Calculated properties

C₂₄H₃₂CdN₄O₁₄S₂ in P1̄ by r2SCAN+rVV10 -> bulk over shear modulus 2.80, longitudinal sound speed 3.99 km/s, transverse sound speed 1.96 km/s, mean sound speed 2.20 km/s, Debye temperature 309 K, minimum lattice thermal conductivity 0.98 W/(m K)
B2 YIr in Pm-3m by DFT (r2SCAN) -> plasma frequency 3.70 eV, rms Fermi velocity 6.53 ×10⁵ m/s, resistivity times mean free path 27.8 ×10⁻¹⁶ Ω m²